Simulation summary

When Al3GaSeTe5 in Pm, No. 6 (on the lattice of GaSb3SeTe5) is calculated with rVV10 (remark: without LO-TO splitting), the ω_max(Γ) is 380 cm⁻¹.

When TaNbBi2 in Pmm2 is calculated with r²SCAN (remark: without LO-TO splitting), the ω_max(Γ) is 208 cm⁻¹.

We ran r²SCAN on Ba2LuO6P in Fm-3m, No. 225 (on the lattice of Ba2LuSbO6) (remark: without LO-TO splitting) and found that its ω_max(Γ) is 603 cm⁻¹.

When Ba6InGaO10 in I-42m (+3% biaxial strain in the (001) plane, other dimensions held) is calculated with r²SCAN (remark: without LO-TO splitting), the ω_max(Γ) is 605 cm⁻¹.

When AgLaO2 in R-3m is calculated with r²SCAN (remark: without LO-TO splitting), the ω_max(Γ) is 575 cm⁻¹.

When Ba4N2HI in R-3m is calculated with HSE (remark: without LO-TO splitting), the ω_max(Γ) is 714 cm⁻¹.

When Mn3V in Pm-3m, No. 221 is calculated with WC (remark: without LO-TO splitting), the ω_max(Γ) is 372 cm⁻¹.

We ran r²SCAN on S5SnZn4 in Imm2, No. 44 (remark: without LO-TO splitting) and found that its ω_max(Γ) is 331 cm⁻¹.